- substitutional S at an Al site of the coincidence interface joining Al-terminated θ-phase CuAl2(001) to N-terminated WC-structured TaN(0001), one solute per 1.08 nm² of interface, lattice-matched at 3:15 surface cells with a 15° twist, mismatch strain of 0.1% and -3.7% taken up by TaN: DFT (r2SCAN) (remark: not checked against measurements; an idealized interface, with no sites tried inside the TaN; the fracture surfaces are metastable; may depend strongly on the coverage; the conductor would break within itself first) fracture-surface segregation energy of a substitutional solute relative to bulk CuAl2, solute on the CuAl2 side (negative if bound) -2.75 eV
- Mg substituting for Cu at the coincidence interface of Al-terminated θ-CuAl2(001) with two sheets of graphene, 1 solute atom/1.08 nm², supercell matching 3:20 surface cells, rotation θ = 15°, ε(graphene) = 3.5%, -0.4%: r²SCAN+rVV10 (remark: not checked against measurements; an idealized interface, with no sites tried inside the graphene; a lower, rearranged form isn't counted; may depend strongly on the coverage; a lower, rearranged form on a fracture surface isn't counted) free-surface segregation energy from a substitutional site in bulk CuAl2 (negative if bound) (solute on the graphene fracture surface) 1.14 eV